* Co (cobalt) in Fm3̄m, substitutional-interstitial Mn-C pair (Mn on the Co site), 108-site cell, pair distance 3.96 Å, 1 common host neighbour, C with 6 Co neighbours, moments antiparallel: DFT (r2SCAN) (remark: not checked against measurements; r2SCAN overstates cobalt's moment) Eb (positive if bound) -0.010 eV
* reduced-density amorphous InGaZnO₄ (ρ = 4.75 g cm⁻³), O atom (bonded to 1 Ga and 2 Zn; 3.34 Å from the defect) at interstitial H (charge -1; as a hydroxyl; nearest metals In at 2.5 Å, Zn at 2.7 Å, Zn at 2.7 Å, In at 3.6 Å and Ga at 3.6 Å): DFT (r2SCAN) (remark: such values missed their lab check; a learned potential made the glass; metals trap two of the electrons, and in HSE06 such forms are almost never as stable as charge +1) ¹⁷O quadrupolar coupling constant C_Q -4.14 MHz, η (EFG) 0.77
* rearranged form of bare β-Si3N4(0001), after replacing 1.3 N per nm² by 3 Br each, reaction N(surface) + 3/2 Br2(g) → 3 Br(surface) + 1/2 N2(g), 1.50 nm² cell: RPBE//r²SCAN+rVV10 (remark: not checked against measurements; a rebuilt layer, which a real surface needn't reach; its edge-sharing tetrahedra may be unusually reactive) coverage-averaged reaction energy, 0 → this coverage -6.25 eV
* beta-Ga2O3 in C2/m, vanadium (V, which isn't a vacancy) on Ga's site, charge 0, spin 1, on the Ga site with 6 O at a mean 2.00 Å, about Cs symmetry, nucleus: O with 2 Ga at 1.83 to 1.94 Å and 1 V at 1.98 Å, 1.98 Å from the atom with the most spin, mean of 2 alike: hybrid DFT (HSE06) isotropic ¹⁷O hyperfine constant A_iso 2.49 MHz, anisotropic ¹⁷O hyperfine coupling constant b (A∥ = a + 2b) 1.08 MHz, ¹⁷O NQCC 4.23 MHz, quadrupole asymmetry parameter 0.79, spin density integrated over the atom's Voronoi cell 0.024 electrons, PAW-sphere s spin population of the atom -0.001 electrons
* AlN (aluminum nitride), vacancy–B defect pair (V_Al–B_Al), charge -1, spin 1, about C1 symmetry, nucleus: Al with 4 N at 1.87 to 1.95 Å, 1.95 Å from the atom with the most spin: hybrid DFT (HSE06) (remark: the isotropic part lacks core polarization) smallest-magnitude principal value of the ²⁷Al hyperfine tensor -11.8 MHz, intermediate-magnitude principal value of the ²⁷Al hyperfine tensor -13.0 MHz, principal ²⁷Al hyperfine coupling of largest magnitude -13.0 MHz
* amorphous InGaZnO_x (In/Ga/Zn molar ratio 2/1/1), H atom (neighbours Zn at 1.85 Å (which has 4 O), Ga at 1.87 Å (4 O), In at 1.97 Å (4 O); nearest O at 2.46 and 2.58 Å) at an O vacancy holding two H (charge 0; as two H on metals; the missing O was bonded to 1 In, 2 Ga and 1 Zn; nearest metals Ga at 1.7 Å, Zn at 1.8 Å, In at 2.2 Å, Ga at 3.1 Å and In at 3.7 Å): HSE06 on r²SCAN geometries (remark: such values missed their lab check, which had only other elements; a learned potential made the glass) ²H quadrupolar coupling constant (C_Q) -0.033 MHz, η (EFG) 0.66
* TiC in Fm-3m, Li migration by the vacancy mechanism, on Ti's site, paired with a vacancy of Ti: RPBE on r²SCAN geometries (remark: the same calculation in r2SCAN missed its lab check; a lower path may be missing) activation energy of diffusion at a fixed vacancy concentration 3.34 eV
* Hf in P63/mmc, dissolved La: PBEsol on r²SCAN geometries (remark: the same calculation in r2SCAN missed its lab check on differences between solutes) equilibrium activation enthalpy of vacancy-assisted diffusion, with its most stable site as the zero of energy 2.98 eV
* SiH4 adsorbed on Si-terminated CoSi2(111) precovered with 9.9 Cl per nm², 1.12 nm² cell: rev-vdW-DF2 (remark: the surface itself rearranges; the layer has a lower arrangement that the search missed; may include a further rebuilding of the surface) intra-adsorbate Si–H bond length 1.49 Å
* an O vacancy with added NH near the interface of amorphous HfO2 on amorphous In2O3, 1.3 Å into the amorphous In2O3 from interface 1: TASK (remark: one site in one model; one charge is only metastable; the glass itself may hold the carrier; the passivant doesn't stay bonded at the defect; the defect moves or rebonds away from this site; a nearby site is lower; a lower state of another sort isn't counted; includes a wider rearrangement of the stack; an unsure charge correction; its depth differs with its charge; the same calculation in HSE06 missed its lab check) (+5/+4) charge transition level above the a-In₂O₃ VBM 2.57 eV
* RhSi (rhodium silicide) in Pnma, Ca substituting for Si: DFT (r2SCAN) (remark: not checked against measurements) dissolution energy of Ca with elemental bulk Ca and Si as reference states 2.66 eV
* a single W adatom on two layers of pseudomorphic Ag on Mo(110): r²SCAN+rVV10 (remark: probably depends on the cell's size; the added element's arrangement is assumed) nearest Ag neighbor distance in the transition-state geometry of the most favorable hop 2.72 Å, adatom z coordinate at the saddle point of the easiest hop, with the clean surface's topmost atom at z = 0 2.21 Å, q_Bader at the saddle point of the easiest hop 0.24 e, magnitude of the adatom's Hirshfeld spin moment at the transition state of the lowest-barrier hop 4.32 Bohr magnetons
* monoclinic hafnium oxide, Au substituting for Hf, 1E20 defects/cm3 of charge -3, Au shifted off its lattice site (interstitial-like, adjacent vacancy), no phonon scattering by carriers, single-mode RTA, 300 K: r²SCAN + T-matrix and Boltzmann transport (remark: this method missed its lab check on dopants that give free carriers; the defect's scattering is probably a little low; the host's anharmonic force constants fit less well than usual) phonon frequency f_50 at 50% of the accumulated κph 2.3 THz, mean free path below which phonons carry 50% of the heat 16 nm
* near-interface V_Ga at the Al₂O₃/In₀.₅Ga₀.₅As(001) interface, As-terminated, 2.4 Å from interface 1 toward the In₀.₅Ga₀.₅As bulk, top As-terminated (001) In₀.₅Ga₀.₅As/Al₂O₃ boundary, bonds to 4 As: hybrid DFT (HSE06) (remark: one site in one model; includes a wider rearrangement of the stack; the carrier is trapped on other atoms nearby; not converged with the cell's size; this method missed its lab check) U_eff (q = -2) -0.35 eV
* isolated slab with 6 metal-atom layers built from bulk P42/nmc ZrO₂ in the (101) orientation, Ga in the cation layer nearest the surface, 2 Ga-for-Zr substitution and 1 missing O per 45 Å² cell, nothing adsorbed, axes of the 3.6 × 3.6 × 5.2 Å cell: LDA on r²SCAN+rVV10 geometries (remark: not checked against measurements) Ga solution energy with β-Ga₂O₃ as the Ga source and monoclinic ZrO₂ as the sink 0.437 eV per Ga, change in E_vac(dopant side) − E_vac(far side) due to doping 0.13 eV
* Ag (silver) in Fm3̄m, P_Ag at the (111) CTB: r²SCAN (VASP) (remark: not checked against measurements) segregation energy at the site closest to the fault plane (negative = bound) -0.024 eV
* H(ads) on CoAl(110) with Al/Co termination and 6.6 Cl(ads) per nm² already present, 0.91 nm² of surface per periodic cell: optB88-vdW//rev-vdW-DF2 (remark: the same calculation in rev-vdW-DF2 missed its lab check on clean surfaces) formation energy E_f with respect to gaseous H₂ -0.43 eV, adsorption energy penalty vs. the clean surface (positive = weaker binding) 0.25 eV
* polar orthorhombic (Pca21) Hf₀.₅Zr₀.₅O₂ with Ce on 12.5% of the cation sites, (111) film, +2% biaxial strain, Hf₁₄Zr₁₄Ce₄O₆₄ SQS cell, homogeneous polarization switching via the tetragonal phase: DFT-LDA (remark: not checked against measurements) transition-state energy for polarization switching, relative to the initial polar state 23.5 meV per formula unit, energy of the polarization-reversed state with respect to the starting state, for a fixed dopant arrangement -4.9 meV per formula unit, Ps = ΔP/2 along the c axis 45.1 μC/cm2
* amorphous In-Ga oxide (In:Ga = 1:2), O atom (bonded to 2 In and 1 Ga; 3.36 Å from the defect) at interstitial H (charge +1; as a hydroxyl; nearest metals Ga at 2.6 Å, Ga at 2.6 Å, Ga at 2.7 Å, Ga at 3.1 Å and In at 3.3 Å): DFT (r2SCAN) (remark: not checked against measurements; a learned potential made the glass; includes a lasting rearrangement of the glass; without the cell's charged background, about 0.2 eV higher per unit of positive charge; with the core hole its sign may differ) initial-state O 1s core-level binding energy shift relative to the O average in the defect-free film 0.00 eV, ΔEB(O 1s, initial state) with respect to the same site in the defect-free cell 0.13 eV
* Janus monolayer Si₂STe of SnS type with Si–S in the top sublayer and Si–Te in the bottom sublayer, polar shift along the rectangular-cell diagonal, fully relaxed: DFT (PBEsol) (remark: not checked against measurements; the gap closes away from the polar form, so it's sensitive to the k-mesh; the gap closes, so it's sensitive to the k-mesh) energy referenced to the polar state 40.47 meV per 4-atom cell
* NbSi₂ (niobium disilicide) in P6₂22, Re substituting for Nb, chemical potentials bounded by the elemental phases or spontaneous vacancy formation, competing compounds not considered: RPBE on r²SCAN geometries (remark: not checked against measurements) solution energy of Re under Nb-rich conditions, relative to bulk Re 0.90 eV, solution energy of Re under Si-rich conditions, relative to bulk Re -0.68 eV
* initially bare tetragonal SrTiO3(001), SrO-ended, after replacing 14.9 O per nm² by S, simulation cell with a 1.21 nm² cross-section parallel to the surface: r²SCAN+rVV10 (remark: a rebuilt layer, which a real surface needn't reach; the slab may be too thin) pre-modification mean Bader charge of surface Sr that becomes bonded to 1 added S 1.62 e, mean Bader charge of surface Sr bonded to 1 added S, after modification 1.59 e, starting mean length of the surviving Sr–O back bonds at surface Sr to which 1 added S will be bonded 2.729 Å, dbb(Sr–O), mean over intact back bonds, after modification, surface Sr bonded to 1 added S 2.696 Å
* gaseous nOctSH, name: 1-octanethiol: binary-encounter-Bethe (BEB) theory on G0W0 levels//ωB97X-D3(BJ) (remark: not checked against measurements) electron-impact total ionization cross section (TICS) at 10 eV 0.158 Å², electron-impact total ionization cross section (TICS) at 12 eV 0.754 Å², electron-impact total ionization cross section (TICS) at 15 eV 3.76 Å², electron-impact total ionization cross section (TICS) at 20 eV 10.1 Å², electron-impact total ionization cross section (TICS) at 30 eV 19.3 Å², electron-impact total ionization cross section (TICS) at 50 eV 26.4 Å²
* PF₃/PtSi(011) (b < a < c setting, Si-terminated) with 10.1 Si/nm² preadsorbed, 1.58 nm² of surface per periodic cell: r²SCAN+rVV10//rev-vdW-DF2 (remark: the same calculation in rev-vdW-DF2 missed its lab check on clean surfaces; it binds differently on the clean surface) adsorption energy penalty vs. the clean surface (positive = weaker binding) 0.37 eV